First-principles data

r²SCAN gives K3OsO4(OH)2 [P21/m, monoclinic] an electron occupation of the 1s subshell per hydrogen atom of 0.3 and a DOS-weighted average of E − E_VBM over occupied H 1s states of -6.29 eV.